DFT results

r2SCAN meta-GGA gives rhombohedral AgAl2Ba (R-3m, no. 166) an atomic volume of 27.0 Å³ per atom.
r2SCAN+rVV10 gives Ac2C2I (C2/c) an average Bader charge of Ac of 1.72 e, an average Bader charge of C of -1.30 e and an average Bader charge of I of -0.84 e.
r2SCAN meta-GGA predicts that orthorhombic GeHoRu (Pnma, no. 62) has a worst-axis ρ0λ of 28.4 ×10⁻¹⁶ Ω m².
r2SCAN+rVV10 shifted to the HSE06 gap gives monoclinic ordered USe1.5S0.5 (C2/m, no. 12) a n (λ = 589 nm, E at 21° to c) of 2.86, a refractive index at 589 nm in a direction 47° from the a axis of 4.39 and an index of refraction along b at a wavelength of 589 nm of 3.99.
r2SCAN meta-GGA predicts that tetragonal CaCuSn2Zn (I-4m2, no. 119) has a calculated Eg (with SOC) of 0.00 eV.
r2SCAN meta-GGA predicts that orthorhombic Al5GaRu6 (Immm, no. 71) has a worst-axis ρ0λ of 7.07 ×10⁻¹⁶ Ω m².
r2SCAN meta-GGA gives NiBe (Pm-3m) an average Bader charge of Ni of -1.56 e and an average Bader charge of Be of 1.56 e.
r2SCAN meta-GGA predicts that rhombohedral FeIrSb2Ti2 (R3m, no. 160) has an imaginary part of the interband dielectric function at 0.5 eV of 10, an imaginary part of the interband dielectric function at 0.75 eV of 6.0, an imaginary part of the interband dielectric function at 1 eV of 4.7, an imaginary part of the interband dielectric function at 1.25 eV of 7.9, an imaginary part of the interband dielectric function at 1.5 eV of 11 and an imaginary part of the interband dielectric function at 2 eV of 13.
r2SCAN meta-GGA gives monoclinic ordered Rb0.5Li0.5ReO4 (C2/m, no. 12) a Rb 4p electron count per atom (filled states) of 6.0, a Rb 4p-band center vs. VBM (occupied states) of -7.65 eV, a Re 5d electron count per atom (filled states) of 3.9, a Re 5d-band center vs. VBM (occupied states) of -3.91 eV, an O 2p electron count per atom (filled states) of 4.7 and an O 2p-band center vs. VBM (occupied states) of -1.71 eV.
r2SCAN meta-GGA predicts that LiMnPaS4 (Imma) has a magnitude of the Mn spin magnetic moment with spin-orbit coupling of 4.30 Bohr magnetons.
r2SCAN meta-GGA gives Ca3Mg2Al (P4/mmm) an imaginary part of the interband dielectric function at 3 eV of 6.7 and an imaginary part of the interband dielectric function at 5 eV of 2.4.
r2SCAN meta-GGA gives Bi2CuIrO8 (Cmmm) a nearest-neighbour bond length d(Cu–O) of 1.91 angstrom, a nearest-neighbour bond length d(Ir–O) of 1.91 angstrom and a nearest-neighbour bond length d(Bi–O) of 2.14 angstrom.